[DFT-PBEsol] SnGe4Se2Te3 (space group Cm): heat of formation = -0.2 eV per atom
[N12] Zr4B2TeSe (space group P-6m2): heat of formation = -1.0 eV per atom
[DFT-PBEsol] Sr2YInAg2Se6 (space group Cm): heat of formation = -1.2 eV per atom
[PET-OMat-S (machine-learned potential)] HfMoNi6 (space group P-6m2): heat of formation = -0.3 eV per atom
[r2SCAN+D3(BJ)] YSi2TaO8 (space group I-4m2): heat of formation = -3.3 eV per atom
[DFT (LDA)] MgAl2Si2 (space group P-3m1): heat of formation = 0.0 eV per atom
[DFT-HSE06] TiPtGe (space group P63/mmc) (remark: doubtful: it includes the strain energy of another functional's geometry): heat of formation = -0.8 eV per atom
[AM05] CdZn3S3Se (space group R3m): heat of formation = -0.7 eV per atom
[PET-OMat-S (machine-learned potential)] MgHgS2 (space group I-42d): heat of formation = -0.8 eV per atom
[TM] Hg4S3Te (space group Pmn2_1) (remark: doubtful: it includes the strain energy of another functional's geometry): heat of formation = -0.1 eV per atom
[PET-OMat-S (machine-learned potential)] Zr6NiGa2 (space group P-62m): heat of formation = -0.4 eV per atom
[LAK] Ni2AgSn2 (space group P3m1) (remark: doubtful: it includes the strain energy of another functional's geometry): heat of formation = 0.1 eV per atom
[DFT (LDA)] In2SbTe (space group P4/mmm): heat of formation = -0.2 eV per atom
[DFT-PBEsol] CdZn4S4Te (space group R3m): heat of formation = -0.7 eV per atom
[SCAN+rVV10] ZrAuZn4 (space group P6/mmm): heat of formation = -0.4 eV per atom
[DFT (LDA)] NbIrCo2 (space group P4/mmm): heat of formation = -0.4 eV per atom